Computed values

Q: What does hybrid DFT (HSE06) give for neutral B$_\text{i}$ in hexagonal Ca$_{2}$PtAl$_{3}$ in P6$_{3}$/mmc, hexagonal (36-atom cell, from the pure elements) (remark: doubtful: it includes the strain energy of another functional's geometry)?
A: The defect formation energy is 1.86 eV.

Task: estimate the DFT-PBEsol result for neutral Hg$_\text{Sn}$ in monoclinic Cu$_{2}$HgSnSe$_{3}$Te in Cm, monoclinic (32-atom cell, from the pure elements).
Answer: defect formation energy 0.77 eV

Task: estimate the r²SCAN+SOC result for neutral V$_\text{Pd}$ (next to 4 La and 8 Pd) in tetragonal LaZrPd$_{6}$ in P4/mmm, tetragonal (32-atom cell, from the pure elements) (remark: doubtful: it includes the strain energy of another functional's geometry).
Answer: defect formation energy 1.30 eV

Q: What does DFT-PBEsol give for neutral v$_\text{V}$ (11-fold site) in hexagonal HfV$_{6}$P$_{4}$ in P$\bar{6}$m2, hexagonal (33-atom cell, from the pure elements)?
A: The defect formation energy is 2.72 eV.

Task: estimate the rev-vdW-DF2 result for neutral Hf$_\text{i}$ in monoclinic HfPt$_{3}$S$_{2}$Se$_{6}$ in Cm, monoclinic (24-atom cell, from the pure elements) (remark: doubtful: it includes the strain energy of another functional's geometry).
Answer: defect formation energy -1.69 eV

Q: What does DFT (r2SCAN) give for neutral Rh$_\text{Zn}$ in cubic RhZnSn in F$\bar{4}$3m, cubic (24-atom cell, from the pure elements)?
A: The defect formation energy is 0.59 eV.

Task: estimate the SevenNet-l3i5 (machine-learned potential) result for neutral S$_\text{Mn}$ (6-fold site) in rhombohedral Y$_{3}$Mn$_{3}$S$_{8}$ in R$\bar{3}$m, rhombohedral (28-atom cell, from the pure elements) (remark: not the ground state).
Answer: defect formation energy 3.38 eV

Task: estimate the DFT-PBEsol result for a neutral Al vacancy in V3Al in Fm-3m (32-atom cell, V-rich).
Answer: defect formation energy 2.08 eV